First-principles data

Task: estimate the ωB97X-D3(BJ) result for gaseous NbH4⁻ (triplet, anion of: niobium tetrahydride).
Answer: Hirshfeld charge on the Nb atom 0.10 e, Hirshfeld charge on each H atom -0.28 e, Hirshfeld spin population on the Nb atom 1.88 and Hirshfeld spin population on each H atom 0.03

Task: estimate the ωB97X-D3(BJ) result for gaseous NbFCl2 (name: dichlorofluoroniobium).
Answer: Hirshfeld charge on the Nb atom 0.69 e, Hirshfeld charge on the F atom -0.24 e, Hirshfeld charge on each Cl atom -0.23 e, Hirshfeld spin population on the Nb atom 1.83, Hirshfeld spin population on the F atom 0.01 and Hirshfeld spin population on each Cl atom 0.08

Q: What does ωB97X-D3(BJ) give for gaseous NbOCl⁺ (doublet, cation of: chlorooxoniobium)?
A: The Hirshfeld charge on the Nb atom is 1.27 e, the Hirshfeld charge on the O atom is -0.24 e, the Hirshfeld charge on the Cl atom is -0.03 e, the Hirshfeld spin population on the Nb atom is 0.99, the Hirshfeld spin population on the O atom is -0.02 and the Hirshfeld spin population on the Cl atom is 0.04.

Task: estimate the ωB97X-D3(BJ) result for gaseous NbCl3⁺ (doublet, cation of: niobium trichloride).
Answer: Hirshfeld charge on the Nb atom 0.93 e, Hirshfeld charge on each Cl atom 0.02 e, Hirshfeld spin population on the Nb atom 0.97 and Hirshfeld spin population on each Cl atom 0.01

Q: What does ωB97X-D3(BJ) give for gaseous Nb(OH)3 (name: trihydroxoniobium) (remark: a ground state's spin is unsure)?
A: The Hirshfeld charge on the Nb atom is 0.56 e and the Hirshfeld charge on each hydroxo ligand is -0.19 e.

Task: estimate the ωB97X-D3(BJ) result for gaseous NbF5(C2H4) (name: (ethylene)pentafluoroniobium).
Answer: Hirshfeld charge on the Nb atom 1.07 e, least positive Hirshfeld charge on one F atom -0.24 e, most positive Hirshfeld charge on one F atom -0.21 e and Hirshfeld charge on the ethylene ligand 0.13 e

Task: estimate the ωB97X-D3(BJ) result for gaseous NbFCl3⁻ (triplet, anion of: trichlorofluoroniobium).
Answer: Hirshfeld charge on the Nb atom 0.50 e, Hirshfeld charge on the F atom -0.35 e, Hirshfeld charge on each Cl atom -0.39 e, Hirshfeld spin population on the Nb atom 1.64, Hirshfeld spin population on the F atom 0.06 and Hirshfeld spin population on each Cl atom 0.10

Q: What does ωB97X-D3(BJ) give for gaseous NbCl4(SMe)⁺ (doublet, cation of: tetrachloro(methanethiolato)niobium)?
A: The Hirshfeld charge on the Nb atom is 0.77 e, the least positive Hirshfeld charge on one Cl atom is -0.03 e, the most positive Hirshfeld charge on one Cl atom is -0.01 e, the Hirshfeld charge on the methanethiolato ligand is 0.33 e, the Hirshfeld spin population on the Nb atom is 0.01 and the lowest Hirshfeld spin population on one Cl atom is 0.01.